Simulation summary

Q: What does rev-vdW-DF2 give for HCOOH* dissociation into HCOO* + H* on the Ir(111) surface at an acac coverage of 1.9 nm⁻² (1.61 nm² cell, acac: acetylacetonate)?
A: The O-H distance in the transition state (breaking bond) is 1.44 Å, the magnitude of the transition state's imaginary frequency (rigid slab) is 323 cm-1, the net Bader charge on the adsorbate in the transition state is -0.32 e and the zero-point correction to the forward barrier is -0.16 eV.